Calculated properties

r²SCAN gives an O atom (bonded to 2 In and 2 Zn; 3.44 Å from the defect) at interstitial H (charge +1; as a hydroxyl; nearest metals Ga at 2.4 Å, Ga at 2.5 Å, Ga at 2.5 Å, Ga at 2.6 Å and Zn at 2.8 Å) in low-density amorphous structure of InGaZnO4 at 5.24 grams per cubic centimetre (remark: not checked against measurements; a learned potential made the glass; without the cell's charged background, about 0.2 eV higher per unit of positive charge; with the core hole its sign may differ) an initial-state O 1s core-level shift (CLS) from the mean O binding energy in the defect-free film of 0.26 eV and an initial-state chemical shift of the O 1s XPS binding energy from the same atom's defect-free value of 0.13 eV.